Computed values

We ran B2GP-PLYP-D3(BJ)//ωB97X-D3(BJ) on the gas-phase ion-pair formation e⁻ + B(O)Me → BMe⁺ + O⁻ + e⁻ (remark: not checked against measurements) and found that its reaction threshold energy from thermochemistry at 0 K is 16.55 eV.
When wurtzite AlN with Mg on 8.33% of the cation sites and Ti on 8.33% of the cation sites ((0001) film at 0% biaxial strain, one quasi-random Al40Mg4Ti4N48 cell) is calculated with DFT (r2SCAN) (remark: not checked against measurements), the stiffened longitudinal acoustic velocity along c is 10.23 km/s.
When Fe at an interstitial site (Fe_i) in beta-N4Si3 (No. 176) (charge +2, spin 2, about Ci symmetry, nucleus: Si with 4 N at 1.72 to 1.78 Å, 3.47 Å from the atom with the most spin, mean of 2 alike, the highest in isotropic coupling's size of 3 such) is calculated with DD-PBE0 on HSE06 geometries, the Voronoi atomic spin population ρ is 0.001 electrons.
When t-phase Hf0.5Zr0.5O2 (P42/nmc) with 12.5% Ga (cation-site basis) and 3.12% compensating O vacancies (O-site basis) (stress-free, one quasi-random Hf14Zr14Ga4O62 cell) is calculated with DFT-PBEsol (remark: the same calculation in r2SCAN+rVV10 missed its lab check; the tetragonal cell is distorted, and is tetragonal only on average), the energy relative to the polar orthorhombic Pca2_1 phase is -31.7 meV per formula unit.